{"compound": "Y6Ge2SiTe3", "space_group": "C2/m", "method": "r2SCAN+rVV10", "ε′(633 nm)": 6.0, "Im(ε) at 633 nm": 11}